Calculated properties

Sc2AgP2O in C2/m by DFT-r2SCAN → mean distance from the Sc site to its first shell of neighbours 2.120 Å
KSc2NbO6 in C2/m by DFT-HSE06 → mean distance from the Sc site to its first shell of neighbours 2.274 Å
scandium(III) oxide in C2/m by DFT-r2SCAN → mean distance from the Sc site to its first shell of neighbours 2.103 Å